First-principles data

substitutional La on the Ti site in amorphous TiSi, unweighted average over sites
functional: r2SCAN
remark: not checked against measurements; a learned potential made the glass; some hops differ from the host atom's; only 1 site gave a value; sites were chosen for an easy hop of the host's atom
Ea(vacancy hop) − Ea(Ti self-hop), from barrier difference minus vacancy binding: -1.51 eV